DFT results

With rev-vdW-DF2 with HSE06 band edges, we obtain for Be substituting for Y in monoclinic Al3 N4 Y1 [Cm] (ordered structure, atoms exchanged with the bulk elements) (remark: not checked against measurements) a formation energy with the Fermi level at midgap of 0.57 eV and a q minimizing the formation energy E_f(q) at EF = Eg/2 above the VBM of -1 e.
With hybrid DFT (HSE06), we obtain for Co in an interstitial position in cubic ordered Ga0.25Al0.75P [P-43m] (ordered structure, atoms exchanged with the bulk elements) (remark: a lower state may be missing; a hybrid suits this metal reservoir poorly; not checked against measurements) a formation energy with the Fermi level at midgap of 0.80 eV, a q minimizing the formation energy E_f(q) at EF = Eg/2 above the VBM of 1 e, a formation energy at the VBM for charge state +1 of -0.35 eV and a formation energy at the VBM for charge state 0 of 1.73 eV.
Calculations on Mn in an interstitial position in monoclinic As2 Se3 [C2/m] (Δμi = 0 for all elements, relative to the elemental phases) with r²SCAN+rVV10 with HSE06 band edges (remark: a lower state may be missing; not checked against measurements) yield a formation energy with the Fermi level at midgap of -0.69 eV and a q minimizing the formation energy E_f(q) at EF = Eg/2 above the VBM of 2 e.
Calculations on Pd substituting for Nb in rhombohedral LiNbO3 [R3c] (Δμi = 0 for all elements, relative to the elemental phases) with rev-vdW-DF2 with HSE06 band edges (remark: not checked against measurements) yield a formation energy with the Fermi level at midgap of 9.21 eV and a q minimizing the formation energy E_f(q) at EF = Eg/2 above the VBM of -1 e.
Calculations on Mn substituting for Ti in tetragonal PbTiO3 (Δμi = 0 for all elements, relative to the elemental phases) with r²SCAN with HSE06 band edges (remark: not checked against measurements) yield a formation energy with the Fermi level at midgap of 4.42 eV and a q minimizing the formation energy E_f(q) at EF = Eg/2 above the VBM of -1 e.
Calculations on Re substituting for Zn in tetragonal ordered Mg0.5Zn0.5Se [P-4m2] (ordered structure, atoms exchanged with the bulk elements) with r²SCAN+rVV10 with HSE06 band edges (remark: not checked against measurements) yield a formation energy with the Fermi level at midgap of 4.75 eV and a q minimizing the formation energy E_f(q) at EF = Eg/2 above the VBM of 1 e.
Calculations on Mn on Hf's site in HfZrO4 [P-1] (an ordered alloy, with the pure elements as reservoirs) with rev-vdW-DF2 with HSE06 band edges (remark: not checked against measurements) yield a formation energy with the Fermi level at midgap of 6.43 eV and a q minimizing the formation energy E_f(q) at EF = Eg/2 above the VBM of -1 e.
Calculations on interstitial Li in Zn4SeS3 [P-43m] (an ordered alloy, with the pure elements as reservoirs) with rev-vdW-DF2 with HSE06 band edges (remark: a lower state may be missing; not checked against measurements) yield a formation energy with the Fermi level at midgap of -0.79 eV and a q minimizing the formation energy E_f(q) at EF = Eg/2 above the VBM of 1 e.
With rev-vdW-DF2 with HSE06 band edges, we obtain for Bi substituting for Mo in 2H-MoSe2 [P63/mmc] (Δμi = 0 for all elements, relative to the elemental phases) (remark: not converged with the cell's size; not checked against measurements) a formation energy with the Fermi level at midgap of 4.61 eV and a q minimizing the formation energy E_f(q) at EF = Eg/2 above the VBM of -1 e.
With hybrid DFT (HSE06), we obtain for H substituting for O in cubic La2O3 (Δμi = 0 for all elements, relative to the elemental phases) (remark: a lower state may be missing; not checked against measurements) a formation energy with the Fermi level at midgap of 3.44 eV, a q minimizing the formation energy E_f(q) at EF = Eg/2 above the VBM of 1 e and a formation energy at the VBM for charge state +1 of 0.96 eV.
With r²SCAN with HSE06 band edges, we obtain for Y on Al's site in InAl3As4 [P-43m] (an ordered alloy, with the pure elements as reservoirs) (remark: not checked against measurements) a formation energy with the Fermi level at midgap of -0.51 eV and a q minimizing the formation energy E_f(q) at EF = Eg/2 above the VBM of 0.00 e.
Calculations on Be on Mg's site in rutile MgF2 [P42/mnm] (with the pure elements as reservoirs) with hybrid DFT (HSE06) (remark: not checked against measurements) yield a formation energy with the Fermi level at midgap of 2.21 eV, a q minimizing the formation energy E_f(q) at EF = Eg/2 above the VBM of 0.00 e, a formation energy at the VBM for charge state +1 of 2.05 eV and a formation energy at the VBM for charge state 0 of 2.21 eV.
Calculations on Hf substituting for Al in tetragonal ordered AlSb0.5As0.5 [P-4m2] (ordered structure, atoms exchanged with the bulk elements) with rev-vdW-DF2 with HSE06 band edges (remark: not checked against measurements) yield a formation energy with the Fermi level at midgap of 1.09 eV and a q minimizing the formation energy E_f(q) at EF = Eg/2 above the VBM of 1 e.
Calculations on Cr substituting for Al in cubic ordered Ga0.875Al0.125As [F-43m] (ordered structure, atoms exchanged with the bulk elements) with hybrid DFT (HSE06) (remark: a hybrid suits this metal reservoir poorly; not checked against measurements) yield a formation energy with the Fermi level at midgap of 1.81 eV, a q minimizing the formation energy E_f(q) at EF = Eg/2 above the VBM of -1 e, a formation energy at the VBM for charge state +1 of 1.75 eV, a formation energy at the VBM for charge state 0 of 1.89 eV and a formation energy at the VBM for charge state -1 of 2.55 eV.
With r²SCAN+rVV10 with HSE06 band edges, we obtain for Bi substituting for As in alpha-As2Te3 [C2/m] (4i lattice site bonded to 3 Te, mean bond length 2.67 Å, formation energies referenced to the elements in their standard phases) (remark: not checked against measurements) a formation energy with the Fermi level at midgap of -0.51 eV and a q minimizing the formation energy E_f(q) at EF = Eg/2 above the VBM of 0.00 e.
Calculations on Ru in an interstitial position in orthorhombic ordered Mg0.5Zn0.5O [Pmc21] (ordered structure, atoms exchanged with the bulk elements) with rev-vdW-DF2 with HSE06 band edges (remark: a lower state may be missing; an unsure finite-size correction; not checked against measurements) yield a formation energy with the Fermi level at midgap of 4.44 eV and a q minimizing the formation energy E_f(q) at EF = Eg/2 above the VBM of 2 e.